Calculated properties

TiHfSSe₃ in P3m1, pressure: 1.5 GPa / PBEsol+DMFT / highest long-lived on-site d-electron moment in the paramagnetic (PM) phase 0.054 Bohr magnetons / instantaneous d-shell moment (maximum over sites) 1.457 Bohr magnetons / effective mass enhancement 1.085
Sr3PdAs4 in Immm / PBEsol+DMFT / highest long-lived on-site d-electron moment in the paramagnetic (PM) phase 0.003 Bohr magnetons / instantaneous d-shell moment (maximum over sites) 0.722 Bohr magnetons / effective mass enhancement 1.010